SiGe cluster model GeH(SiH3)2-H undergoing Ge-H oxidation by aqueous HO2⁻, 3 further explicit waters, etchant at 1 mol/L by ωB97M-V/C-PCM//B3LYP-D4 (remark: this method missed its lab check) → Gibbs free energy of the reactant complex relative to the separated reactants at 25 °C 28.6 kJ/mol, ΔG(separated reactants → product complex) at 25 °C -328.0 kJ/mol
methyl-terminated amorphous SiO2 with residual OH (2.8 Si-CH3 and 1.4 OH per nm²), a model of SiOCH, reaction OH* + OctPO3H2 → C8H18O3P* + H2O (OctPO3H2 = octylphosphonic acid), 2.90 nm² cell, gas at 10 Pa by transition-state theory on r²SCAN+rVV10 (remark: not checked against measurements; one patch of a glass that a learned potential made; the slab may have a lower form) → Arrhenius activation energy for desorption of the gaseous product at 250 °C 0.40 eV, log10 of the pre-exponential factor for product desorption in s⁻¹ at 250 °C 15.1, log10 k in s⁻¹ for the product desorption step at 250 °C 11.2
monoclinic HfO2 of space group P21/c doped with Al (12.5% of cation sites) and Ce (6.25% of cation sites), compensated by vacancies on 3.12% of O sites, stress-free, one quasi-random Hf26Al4Ce2O62 cell by DFT-LDA (remark: not checked against measurements) → tr(ε∞)/3 4.97
Si(100) 2×1 with both atoms of every dimer bearing one Cl, etch step (*Si)2(*SiCl)SiCl + HCl(g) → (*Si)(*SiCl)SiCl2 + *SiH (HCl breaking the Si-Si back bond), 1.18 nm² cell by transition-state theory on HSE06-D3(BJ)//r²SCAN+rVV10 (remark: r2SCAN+rVV10 missed its lab check on barriers) → common logarithm of the reaction frequency per free site in s⁻¹ at 25 °C, gas supplied at 1 Torr -22.9, common logarithm of the reaction frequency per free site in s⁻¹ at 250 °C, gas supplied at 1 Torr -11.8, common logarithm of the reaction frequency per free site in s⁻¹ at 600 °C, gas supplied at 1 Torr -5.9, log10 of the rate constant (s⁻¹) from the adsorbed state at 25 °C -16.7, log10 of the rate constant (s⁻¹) from the adsorbed state at 250 °C -4.9
Al at the Σ3 (112)[1-10] symmetric tilt grain boundary in bcc Mo, one solute atom per 0.73 nm² by r²SCAN (remark: only its sign was checked against measurements) → Rice-Wang ΔW_sep per solute, most favorable free-surface site on either side of the fracture (< 0 embrittling) -0.79 eV, areal change in separation energy caused by the solute, for the most favorable site on either fracture surface -0.17 J m⁻²
amorphous InGaZnO4 of low density (5.24 g/cm³), O atom (bonded to 1 In, 1 Ga and 1 Zn at 1.91 to 2.17 Å), defect-free, quenched sample 1 by r²SCAN (remark: such values missed their lab check; a learned potential made the glass) → electric quadrupole coupling constant C_Q of the O-17 nucleus 4.67 MHz, quadrupolar asymmetry parameter ηQ 0.63
aqueous cleavage of the Si-O bond of Si(CH2NH2)(OH)2-OSiH3 (a cluster model of a low-k film or a silane's monolayer) by HF2⁻, 3 further explicit waters, etchant at 1 mol/L, associative path by B3LYP-D4/C-PCM (remark: this method missed its lab check) → increase in Gibbs energy at 25 °C across the pair of points setting the barrier in ωB97M-V 37.7 kJ/mol
reaction Si(CH3)(OC(CH3)(CHC(CH3)(O)))* → acac* + SiCH3* on Ru(0001), acac: acetylacetonate by RPBE//rev-vdW-DF2 → barrier height from the adsorbed reactant to the transition state 0.45 eV